Computed values

According to LDA, AlTlPo2 (I4/mcm, tetragonal) (+3% biaxial strain in the (001) plane) has a ΔE vs. the undeformed cell of 8.956 meV per atom and a mean biaxial stress (tension positive) of 1.474 GPa.